Calculated properties

## BaFePdP2 in F222
r²SCAN results
cell volume per atom: 20.3 Å3/atom

## Y₃Ru₂Au in #123
HSEsol results
cell volume per atom: 20.0 Å3/atom

## VCr7 in I4/mmm, at 6 GPa
TM results
cell volume per atom: 11.2 Å3/atom

## Mg₅Y in #65
BEEF-vdW results
cell volume per atom: 24.5 Å3/atom

## AuTlI₄ in #12
PET-MAD-S 1.6 (machine-learned potential) results
cell volume per atom: 41.7 Å3/atom

## MgNbCu₂ in #225
HISS results
cell volume per atom: 14.8 Å3/atom

## ZrTe₅ (zirconium pentatelluride) in #63
BEEF-vdW results
cell volume per atom: 36.4 Å3/atom

## CdHgSSe in #46, +2% (001) biaxial strain
Stillinger-Weber (force field) results
cell volume per atom: 26.9 Å3/atom

## W5VN6 in P3m1
MACE-MPA-0 (machine-learned potential) results
cell volume per atom: 11.5 Å3/atom

## SrSn₄Se₄S in #71
r²SCAN results
cell volume per atom: 27.6 Å3/atom

## Hg₃SnPb₂As₃Sb₃ in #8
HSE results
cell volume per atom: 32.6 Å3/atom

## FePtPd₃Mn₃ in #25
GGA-PBEsol results
remark: not the ground state
cell volume per atom: 14.0 Å3/atom

## Ba5As2OTe in P4/mmm
GGA-PBEsol results
cell volume per atom: 34.9 Å3/atom

## C₁₆H₄F₆P₂Se₂ in #2
r²SCAN+D3(BJ) results
cell volume per atom: 12.7 Å3/atom

## Ti₄Mn₃Fe in #139, -0.8% strain applied along the [001] axis
r²SCAN results
cell volume per atom: 12.9 Å3/atom

## C₁₈H₁₂Br₄ in #2, under 4 GPa pressure
r²SCAN+D4 results
cell volume per atom: 10.4 Å3/atom